DFT results

amorphous phase of Ta2O5, one Ar atom, lowest-energy interstitial site of one cell, centre 2.59 Å from the nearest pristine host atom, shortest contact with the host Ar···O 2.76 Å; PBE0-D3(BJ) on r2SCAN+rVV10 geometries (remark: not checked against measurements; a learned potential made the glass); incorporation energy relative to the isolated gas species (negative if bound): 0.31 eV
reaction chain-C6* → 2 CCC* on Si-terminated IrSi(011) (axes b < a < c), chain-C6: a chain of bare carbon atoms; harmonic transition-state theory on r2SCAN+rVV10//rev-vdW-DF2 (remark: the same calculation in rev-vdW-DF2 missed its lab check on barriers); log10 of the forward rate constant in s⁻¹ at 200 °C: 2.1; log10 of the forward rate constant in s⁻¹ at 300 °C: 3.9; log10 of the forward rate constant in s⁻¹ at 400 °C: 5.1; log10 of the site-normalized backward rate constant in s⁻¹ at unit coverages, 300 °C: 8.8
gas-phase reaction Se(NH2)2 → Se(NH2) + NH2; CCSD(T)//PBE0-D3(BJ) (remark: not checked against measurements); enthalpy of bond dissociation at 298 K: 230.5 kJ/mol
AlAs [F-43m], Li interstitial at the (111) intrinsic stacking fault, defect charge of +1; HSE06 on r2SCAN geometries (remark: not checked against measurements); minimum segregation energy over sites in the planar fault, for the side of the polar fault on which the defect has the lower energy, negative if bound to the fault: 0.067 eV; dopant segregation energy at the most favorable site near the fault, taken from the side of the polar fault with the lower dopant energy, negative values meaning segregation is favored: -0.004 eV
monoclinic HfO2 [P21/c], Se atom occupying an O lattice site (Se_O), at the O site with 3 Hf neighbors (average distance 2.08 Å), spin moment 1 μB in the +3 charge state and 0 μB in the +2 charge state; r2SCAN + one-dimensional multiphonon theory with HSE06 coupling (remark: it has rearranged away from the named sites; one charge is never the lowest (negative U); the host also self-traps holes; other routes probably dominate; the repulsion is overstated; such values missed their lab check badly, and real capture can be far faster); direct NMP hole capture cross section, 300 K, charge state +2: 1.4e-23 cm²
aqueous InF2(H2O)-OIn(OH)2(H2O) + F⁻ reaction (In–O cleavage, In2O3 cluster model), 3 additional explicit H₂O, etchant at 1 mol L⁻¹, path starting with binding of the new group at the metal center; B3LYP-D4/C-PCM (remark: this method missed its lab check; the metal has fewer neighbors than in many solids, so may react far more easily than its film; the metal may hold too few waters; ωB97M-V's barriers on metals are below measured ones; forms with a further bridge, which can be much lower, were left out); free energy rise between the two structures that determine the ωB97M-V barrier (25 °C): 50.5 kJ/mol
near-interface V_O in a HfO2/SiO2/Si(110) heterostructure, 2.9 Å into the amorphous HfO2 from interface 2, the first interface of SiO2 with HfO2, at a site bonded to 4 Hf, Fermi level at the VBM of Si, against O2 molecules; r²SCAN (remark: one site in one model; the defect moves or rebonds away from this site; a lower structure may be missing; not checked against measurements); E_form(q = +2): 3.17 eV
SiMe4 adsorbed on Ge(100)-(2×1), with one H on each dimer atom, intact molecule, surface coverage 0.78 nm^-2; RPBE-D3//r2SCAN+rVV10 (remark: not checked against measurements); binding energy to the surface (negative if bound): -0.30 eV
isolated slab with 6 metal-atom layers built from bulk P21/c ZrO2 in the (001) orientation, 1 O replaced by NH on each surface per 27 Å² cell; one-shot HSE06 on r2SCAN+rVV10 orbitals and geometries (remark: not checked against measurements; sensitive to the arrangement of H); ionisation potential shift relative to the clean slab (measured from the bulk valence band maximum, averaged over the two faces): -0.97 eV
MoSi2 [I4/mmm], free-standing 1.78 nm thick (101) film, 18 atomic layers, both faces Si-terminated and cut 0.99 Å above the next Mo layer, 300 K, current along [1-1-1]; PBEsol + non-self-consistent spin-orbit coupling on rescaled r2SCAN geometries (remark: not checked against measurements); conductance per unit width in the ballistic limit (Fermi energy shifted by -0.2 eV): 7.68 G₀/nm; conductance per unit width in the ballistic limit (Fermi energy shifted by -0.1 eV): 7.17 G₀/nm; conductance per unit width in the ballistic limit (Fermi energy shifted by +0.1 eV): 6.60 G₀/nm; conductance per unit width in the ballistic limit (Fermi energy shifted by +0.2 eV): 5.51 G₀/nm
two-atom system of uncharged Rb and Hf in free space, lowest state found, referenced to the free atoms; scalar-relativistic CCSD(T) (remark: not checked against measurements; lacks spin-orbit coupling, which matters here); interaction potential at an internuclear distance of 3 Å: 0.221 eV
Mo(NH)(OH)Cl2* decomposition to Mo(NH)(OH)Cl* + Cl* over Mo/N-terminated β-Mo2N(001); harmonic transition-state theory on rev-vdW-DF2 (remark: this method missed its lab check on barriers; the program warned about an electronic state); log10 of the forward rate constant in s⁻¹ at 200 °C: 5.6; log10 of the forward rate constant in s⁻¹ at 300 °C: 6.9; log10 of the forward rate constant in s⁻¹ at 400 °C: 7.9; log10 of the site-normalized backward rate constant in s⁻¹ at unit coverages, 300 °C: 7.7
bare Mo(110) surface, tetrakis(dimethylamido)hafnium adsorbed on a full inhibitor layer of (dimethylamino)trimethylsilane (bound by SiMe3(NMe2) → SiC5H14N* + ½ H2; 2.0 per nm²), less one molecule per cell,, 1.54 nm² slab cell, gas phase at 10 Pa; transition-state theory on r2SCAN+rVV10 (remark: not checked against measurements; with estimated vibrations); base-10 logarithm of the equilibrium fractional coverage of the intact adsorbate at 250 °C, without reactions: 0.0
the gas-phase dissociation RuCl2Br⁺ → RuCl2 + Br⁺; ωB97M-V//ωB97X-D3(BJ) (remark: not checked against measurements; a ground state's spin is unsure); dissociation energy D_0: 3.86 eV
pristine TiN(100), reaction Mo(C6H6)2 → C12H11Mo* + H* (by C-H scission, with the H going to the surface's N), 1.16 nm² of surface per supercell; rev-vdW-DF2//r2SCAN+rVV10 (remark: r2SCAN+rVV10 missed its lab check on barriers); ETS − EIS, with the adsorbed state as initial state (IS): 1.15 eV
amorphous InGaZnO4 of low density (4.75 g/cm³), Zn atom (bonded to 4 O at 1.90 to 2.09 Å), defect-free, quenched sample 2; LAK on r2SCAN geometries (remark: such values missed their lab check; a learned potential made the glass); C_Q (e²qQ/h) of ⁶⁷Zn: 23.0 MHz
electron-induced dipolar dissociation of gaseous LaCl2Br into Cl⁻ and LaClBr⁺; CCSD(T)//ωB97X-D3(BJ) (remark: not checked against measurements); reaction threshold energy from thermochemistry at 0 K: 7.71 eV
tetragonal Pt2Si; r2SCAN with spin–orbit coupling (remark: not checked against measurements); G/A (ballistic) across (001): 0.917 ×10¹⁵ S/m²; G/A (ballistic) across (100): 0.477 ×10¹⁵ S/m²; G/A (ballistic) across (110): 0.514 ×10¹⁵ S/m²; G/A (ballistic) across (101): 0.659 ×10¹⁵ S/m²; G/A (ballistic) across (111): 0.595 ×10¹⁵ S/m²; mean ballistic G/A, averaged over all planes: 0.653 ×10¹⁵ S/m²
W [Im-3m], uniaxial strain εzz, z ⊥ (111), εxx = εyy = εxy = 0; r²SCAN; stored elastic energy at 1.2% elongation: 3.7 meV/atom; stored elastic energy at 3% elongation: 21.8 meV/atom; stored elastic energy at 6% elongation: 79.7 meV/atom; stored elastic energy at 9% elongation: 165.6 meV/atom; stored elastic energy at 12% elongation: 272.5 meV/atom; stored elastic energy at 15% elongation: 394.0 meV/atom
gaseous MoCp(OH)2, name: (cyclopentadienyl)dihydroxomolybdenum; ωB97M-V//ωB97X-D3(BJ) (remark: a ground state's spin is unsure); ΔE_elec (quartet − doublet): 0.06 eV
In2O3 (amorphous), O atom (bonded to 4 In; 3.27 Å from the defect) at an O vacancy (charge +2; the missing O was bonded to 3 In; nearest metals In at 2.1 Å, In at 2.5 Å, In at 3.3 Å, In at 3.4 Å and In at 3.5 Å); HSE06 on r2SCAN geometries (remark: such values missed their lab check; a learned potential made the glass; includes a lasting rearrangement of the glass; the sign means little, as η is near 1); oxygen-17 quadrupolar coupling C_Q: 3.01 MHz
the sublimation Ga3(C6H14Sb)3(Me)6(s) → Ga3(C6H14Sb)3(Me)6(g) (C6H14Sb has SMILES C[CH](C)[Sb-][CH](C)C), molecular crystal, space group P21/c, 4 formula units per primitive cell; PBE0-D4//rev-vdW-DF2 (remark: the same calculation in rev-vdW-DF2 missed its lab check on differences between like compounds); vibrationless sublimation energy Δ_subE at 0 K: 141.9 kJ/mol; heat of sublimation at 298 K (approximated as static energy − 2RT): 136.9 kJ/mol; van der Waals (D4) contribution to the static-lattice sublimation energy: 164.6 kJ/mol
gas-phase reaction TeH(NEtMe) → TeH + NEtMe; a collision-limit estimate on CCSD(T)//PBE0-D3(BJ) (remark: not checked against measurements; spin-orbit coupling is treated only roughly); log10 of an upper bound on the high-pressure rate constant in s⁻¹ at 200 °C: -0.8; log10 of an upper bound on the high-pressure rate constant in s⁻¹ at 300 °C: 2.4; log10 of an upper bound on the high-pressure rate constant in s⁻¹ at 400 °C: 4.7
α-quartz SiO2 [P3221], B on Si's site next to P on Si's site, charge 0, C1 symmetry, local vibrational mode: the highest of 6; RPBE at r2SCAN's lattice (remark: its lab check passed, but had no case like this); wave number within the harmonic approximation: 1291 cm-1
formation of H2O and SnH3(OSiH3) from H2O2 and SnH3(SiH3) in aqueous solution, 1 M undissociated species in pure water, implicit solvent only; ωB97M-V/SMD//B3LYP-D4 (remark: checked against only a few measurements); reaction free energy at 25 °C: -420.9 kJ/mol; Eel(products) − Eel(reactants): -434.2 kJ/mol
layered hexagonal (held flat) AlN with Zn on 4.17% of the cation sites and Hf on 4.17% of the cation sites, stress-free, one quasi-random Al44Zn2Hf2N48 cell; r2SCAN+rVV10 (remark: not checked against measurements); cell length a: 3.314 Å; lattice parameter c: 4.187 Å
aqueous Si-N bond scission in SiF3-NH2 (a cluster representing silicon nitride) by HF in the presence of H3O⁺, 3 additional explicit water molecules, 1 M preassociated etchant, associative pathway; LC-ωPBE-D3(BJ)/SMD//B3LYP-D4 (remark: this method missed its lab check); ΔG(separated reactants → product complex) at 25 °C: -98.4 kJ/mol
dissociation of adsorbed SiH2CH3 to adsorbed CH3 and SiH2 on Si-terminated HfSi(210) (lattice constants b < c < a); r2SCAN+rVV10//rev-vdW-DF2 (remark: the same calculation in rev-vdW-DF2 missed its lab check; the barrier may be far too high, as the path may not begin at the reactant's lowest pose); reaction barrier measured from the adsorbed reactant: 1.32 eV
pristine NiAl(110), surface Al atom (bonded to 6 Ni and 2 Al, and to N of the adsorbate; 0.4 Å above the adsorbate-free surface's top heavy atom) beside intact adsorbed Sn(NMe2)4, surface coverage 1.08 nm⁻²; PBEsol ΔSCF on r2SCAN+rVV10 geometries (remark: its lab check passed, but had no case like this; partly dissociated, with a bond stretched by over 18%); aluminum 2p3/2 core-electron binding energy shift (ΔCEBE) from the same level in the substrate: 0.24 eV
polar orthorhombic (Pca21) ZrO2 with Bi on 6.25% of the cation sites and compensating vacancies on 1.56% of the O sites, stress-free, one quasi-random Zr30Bi2O63 cell, single domain, axis 1 the long one and 3 along the polarization as counted from fluorite; r2SCAN+rVV10 (remark: not checked against measurements); piezoelectric stress constant e33: -1.52 C/m2; piezoelectric stress constant e31: -1.78 C/m2; piezoelectric stress constant e32: -1.91 C/m2; piezoelectric stress constant e15: -0.31 C/m2; piezoelectric stress constant e24: 0.68 C/m2
amorphous 3:1:2 indium-gallium-zinc oxide, Ga atom (bonded to 4 O; 2.55 Å from the defect) at interstitial H (charge -1; as a hydroxyl; nearest metals In at 2.4 Å, In at 2.5 Å, Ga at 2.6 Å, Zn at 2.7 Å and Zn at 2.8 Å); HSE06 on r2SCAN geometries (remark: such values missed their lab check; a learned potential made the glass; metals trap two of the electrons, and in HSE06 such forms are almost never as stable as charge +1); ⁷¹Ga quadrupolar coupling constant C_Q: -12.8 MHz
interstitial Sn atom in amorphous hydrogenated silicon nitride, a-SiN:H, containing 20 at.% H, charge state 0, averaged over cells; r2SCAN+rVV10 on r2SCAN geometries (remark: not checked against measurements; the glass is a bond-switching model; a lower path may be missing; the guest binds to a flaw of the glass in some cells); barrier to diffuse 10 Å from its lowest-energy site: 3.08 eV